formula; symmetry; theory; result
VNi2Ir2; C2/m, monoclinic; r²SCAN; "worst-axis ρ_0λ 8.92 ×10⁻¹⁶ Ω m²; transport spin polarization 3 %"
TmNi2P2; I4/mmm; r²SCAN; worst-axis ρ_0λ 17.9 ×10⁻¹⁶ Ω m²
ScTaP; Pnma; r²SCAN; worst-axis ρ_0λ 46.2 ×10⁻¹⁶ Ω m²
Sc2VB6; P6/mmm, hexagonal; r²SCAN; worst-axis ρ_0λ 25.5 ×10⁻¹⁶ Ω m²
Sc2Pt2Zn; Immm, orthorhombic; r²SCAN; worst-axis ρ_0λ 25.8 ×10⁻¹⁶ Ω m²
NbPd2Au6; C2/m, monoclinic; r²SCAN; worst-axis ρ_0λ 20.2 ×10⁻¹⁶ Ω m²
Ca4Au10In3; Cmce, orthorhombic; r²SCAN; worst-axis ρ_0λ 30.7 ×10⁻¹⁶ Ω m²
Ba2Pt2Sb; C2/c, monoclinic; r2SCAN+rVV10; worst-axis ρ_0λ 48.5 ×10⁻¹⁶ Ω m²
Ca3Rh3Zn8; Immm, orthorhombic; r²SCAN; worst-axis ρ_0λ 42.7 ×10⁻¹⁶ Ω m²
HfNi12Ga3; P4/mmm; r²SCAN; "worst-axis ρ_0λ 35.3 ×10⁻¹⁶ Ω m²; transport spin polarization 11 %"
Co3Si4; C2/m, monoclinic; r²SCAN; worst-axis ρ_0λ 22.3 ×10⁻¹⁶ Ω m²
Ca2PtCuN; P4/mmm, tetragonal; r²SCAN; worst-axis ρ_0λ 326 ×10⁻¹⁶ Ω m²
La6AuSi2; Immm, orthorhombic; r²SCAN; "worst-axis ρ_0λ 58.6 ×10⁻¹⁶ Ω m²; transport spin polarization -1 %"
Ba8NiCu2; C2/m, monoclinic; r2SCAN+rVV10; "worst-axis ρ_0λ 63.7 ×10⁻¹⁶ Ω m²; transport spin polarization -21 %"
LiLaBi2; P4/nmm, tetragonal; r2SCAN+rVV10; worst-axis ρ_0λ 157 ×10⁻¹⁶ Ω m²
Co14NiPd; Amm2, orthorhombic; r²SCAN; "worst-axis ρ_0λ 9.58 ×10⁻¹⁶ Ω m²; transport spin polarization 71 %"